Computed values

r2SCAN run on tetragonal Y2RhSi2 (yttrium rhodium silicide) (P4/mbm) finished: minimum Si–Si interatomic distance = 2.47 Å, shortest Rh–Si distance = 2.56 Å, shortest Y–Si distance = 2.85 Å
r²SCAN+rVV10 run on rhombohedral K3CeNp3S8 (potassium cerium neptunium sulfide) (R-3m) finished: shortest Np–S distance = 2.79 Å, shortest Ce–S distance = 2.80 Å, shortest K–S distance = 3.20 Å